Task: estimate the DFT-HSE06 result for In4PN3 [P63mc] (remark: doubtful: it includes the strain energy of another functional's geometry).
Answer: E_f 0.04 eV per atom

Q: What does optPBE-vdW give for ScPtNiGa [P63mc] (remark: doubtful: it includes the strain energy of another functional's geometry)?
A: The E_f is -0.81 eV per atom.

Q: What does vdW-DF2 give for Ag8Al [I4/mmm]?
A: The E_f is 0.00 eV per atom.

Q: What does optB86b-vdW give for HfSbTe4 [C2/m] (remark: doubtful: it includes the strain energy of another functional's geometry)?
A: The E_f is -0.40 eV per atom.

Task: estimate the DFT-PBEsol result for Sc4IrCuAuIn [P2/m].
Answer: E_f -0.66 eV per atom

Task: estimate the DFT-HSE06 result for GaAl2As2Sb [Imm2].
Answer: E_f -0.46 eV per atom

Q: What does DFT-r2SCAN give for Sn4Cd4S4Te3Se [Fmm2]?
A: The E_f is -0.42 eV per atom.

Task: estimate the optB88-vdW result for TiIr2 [Cmmm] (remark: doubtful: it includes the strain energy of another functional's geometry).
Answer: E_f -0.82 eV per atom